First-principles data

GGA-PBE predicts that scandium oxysulfide (Sc2O2S) (P6_3/mmc) (+0.5% [1-100] uniaxial strain) has a hole mass (harmonic mean over directions) of 0.878 m_e.
GLLB-SC predicts that willemite-II silicon nitride (+1.5% [111] uniaxial strain) (remark: doubtful) has a hole mass (harmonic mean over directions) of 1.477 m_e.
TASK gives rock-salt MgS (Fm-3m) (+2.25% biaxial strain in the (111) plane, other dimensions held) a hole mass (harmonic mean over directions) of 0.589 m_e.
GGA-PBEsol predicts that NbVRb2O6 (Fm-3m) (remark: doubtful) has a hole mass (harmonic mean over directions) of 1.387 m_e.
PW91+U gives CuAlSiSe4 (I-4) a hole mass (harmonic mean over directions) of 0.434 m_e.
GGA-PBEsol gives Sn2GeSi3N8 (Pm) (-2% biaxial strain in the (001) plane) (remark: doubtful) a hole mass (harmonic mean over directions) of 4.180 m_e.
PBE+D3(BJ) predicts that Zn5Se3Te2 (Imm2) (+1% [001] uniaxial strain) has a hole mass (harmonic mean over directions) of 0.385 m_e, an energy relative to the unstrained cell of 0.331 meV/atom and a uniaxial stress, positive in tension of 0.419 GPa.
mBJ predicts that Sn3S4Se2 (Cm) (remark: doubtful) has a hole mass (harmonic mean over directions) of 0.876 m_e.
revPBE predicts that a free-standing 2D crystal of HAlO2 has a hole mass (harmonic mean over directions) of 0.787 m_e.
GGA-PBE gives a free-standing 2D crystal of gallium(II) sulfide (GaS) (remark: doubtful) a hole mass (harmonic mean over directions) of 1.101 m_e.
PBEsol+D3(BJ) gives Au6Cs4S5 (P31m) ((0001) in-plane biaxial strain of +4.5%, no out-of-plane cell relaxation) (remark: doubtful: it relaxed to a cell whose proportions differ from the given one's by over 8%) a hole mass (harmonic mean over directions) of 1.796 m_e, an energy relative to the unstrained cell of 22.44 meV/atom and a mean in-plane stress, positive in tension of 2.562 GPa.
GGA-PBEsol gives SnGeO4 (F-43m) (remark: doubtful) a hole mass (harmonic mean over directions) of 2.614 m_e.
r2SCAN+D3(BJ) gives trigonal selenium a hole mass (harmonic mean over directions) of 0.365 m_e. Measurements on it find a hole mass of 1.4 m_e (trigonal, density-of-states).
revTPSS predicts that Ruddlesden-Popper Sr2ZrO4 (I4/mmm) (+0.8% biaxial strain in the (001) plane) has a hole mass (harmonic mean over directions) of 1.484 m_e, an energy relative to the unstrained cell of 1.380 meV/atom and a mean in-plane stress, positive in tension of 1.961 GPa.
GGA-PBE gives K2PbSnBr6 (P4/mmm) a hole mass (harmonic mean over directions) of 0.111 m_e.
GGA-PBE predicts that BeCd2Se3 (P3m1) has a hole mass (harmonic mean over directions) of 0.256 m_e.